First-principles data

monoclinic NiPtO4 [P2/m] was studied in r²SCAN (remark: doubtful: it includes the strain energy of another functional's geometry), where its formation energy referenced to the P-3m1 phases of NiO2 and PtO2 equals 26.86 meV/atom.